First-principles data

| Compound | Space group | Theory | Remark | EPC constant λ | Electron MFP at 300 K [nm] |
|---|---|---|---|---|---|
| CaZn2 | Imma, no. 74 | DFT (PBEsol) | - | 0.348 | 7.762 |
| TiV4W | F-43m | r2SCAN meta-GGA | doubtful | 1.756 | 1.245 |